r²SCAN+rVV10 gives the reaction Nb-O + H2O → Nb-OH + H-O of one molecule with one Nb-O bond in vitreous Nb₂O₅ (at one 2 Å bond picked as typical, with the attacked Nb bonded to 6 O, and the leaving O to 2 Nb at an angle of 163° to the bond, with the molecule beside it, before it reacts) (remark: a learned potential made the glass; other bonds change too) a d(Nb–O) between the attacked and leaving atoms of 2.00 angstrom, a Nb–O_mol distance at the attacked Nb of 5.72 angstrom, a distance of the transferred hydrogen atom from the molecule's oxygen atom of 1.00 angstrom and a distance between the leaving-group oxygen and the transferring hydrogen of 4.63 angstrom.